[BEEF-vdW] MoSi2Ta2 (P4/mbm): heat of formation = -0.48 eV per atom
[DFT (r2SCAN)] Al4AsGa2N5 (Cm): heat of formation = -1.01 eV per atom
[rev-vdW-DF2] Hf2S2TeSe (Pmc21): heat of formation = -1.39 eV per atom
[GAM] Ni3Pt2Ru (P3m1) (remark: doubtful: it includes the strain energy of another functional's geometry): heat of formation = 0.13 eV per atom
[DFT-PBEsol] CoCuGe2La2 (P-6m2): heat of formation = -0.60 eV per atom
[DFT (r2SCAN)] CuIrTi6 (I4/mmm): heat of formation = -0.32 eV per atom
[RPA@PBEsol] Al5Cr (P-62m) (remark: doubtful: it includes the strain energy of another functional's geometry): heat of formation = -0.03 eV per atom
[PET-OMat-S (machine-learned potential)] Co2IrPd (P21/m): heat of formation = 0.09 eV per atom
[DFT (r2SCAN)] Pb4SSe4Sr (Immm): heat of formation = -1.02 eV per atom
[PET-OMat-S (machine-learned potential)] AsC2Mn4Ni (P-6m2): heat of formation = -0.02 eV per atom
[DFT (r2SCAN)] TiZr2CrN4 (R3m) (remark: doubtful: it includes the strain energy of another functional's geometry): heat of formation = -1.61 eV per atom
[DFT-PBEsol] Cd2PbSe3 (C2/c): heat of formation = -0.49 eV per atom
[hybrid DFT (HSE06)] BaLiSeF (P4/nmm) (remark: doubtful: it includes the strain energy of another functional's geometry): heat of formation = -2.64 eV per atom
[DFT-PBEsol] V3CoN2 (P63/mmc): heat of formation = -0.84 eV per atom
[SevenNet-0 (machine-learned potential)] Al2Cu5Ti3 (P4/mmm): heat of formation = -0.20 eV per atom
[DFT-PBEsol] GeMnSc (P4/nmm): heat of formation = -0.60 eV per atom